Calculated properties

Within r2SCAN meta-GGA, Rb12IClBr10 in C2/m (at 1.5 GPa) is found to have a first-shell I bond distance (max.) of 4.068 Å and a volumetric change of -7.057 %.

SrCaPI in Pmm2, no. 25 (P = 3 GPa) was studied in DFT (PBEsol), where its first-shell I bond distance (max.) equals 3.211 Å and its volumetric change equals -9.988 %.

wurtzite copper(I) iodide (uniaxially strained by +3% along [0001]) was studied in DFT (PBE) (remark: doubtful), where its first-shell I bond distance (max.) equals 2.659 Å.

Within DFT (PBEsol), Y2Se2HI in Pmm2, no. 25 (under biaxial strain of -1.5% in the (010) plane) is found to have a first-shell I bond distance (max.) of 2.962 Å and a strain component in the direction normal to (010) of 0.438 %.

Within DFT (PBE), CsGeI2Br in Pmmm, no. 47 (P = 0.5 GPa) is found to have a first-shell I bond distance (max.) of 3.050 Å and a volumetric change of -2.797 %.

alpha-beryllium iodide (uniaxially strained by -0.8% along [001]) was studied in PBE+D3(BJ), where its first-shell I bond distance (max.) equals 2.417 Å and its mean transverse strain ε_trans equals 0.171 %.

SrPbAsI in Pmm2, no. 25 (P = 1 GPa) was studied in DFT (PBEsol), where its first-shell I bond distance (max.) equals 3.149 Å and its volumetric change equals -4.736 %.

CuBiBr2I2 in P2/m (at 1.5 GPa) was studied in PBE+D3(BJ), where its first-shell I bond distance (max.) equals 3.047 Å and its volumetric change equals -6.266 %.